Computed values

[DFT (LDA)] ZrTiMo2C4 (space group C2/m), (010) surface, 6.2 Å film (remark: doubtful: it includes the strain energy of another functional's geometry): surface energy γ = 3.28 J m-2
[DFT-r2SCAN] BaO₇Rh₄S (space group Cm), middle pair (remark: doubtful: the cells may differ in a second way, such as a distortion that only some of them made, so their differences needn't come from the stated change): d_min(S–S) = 3.333 Å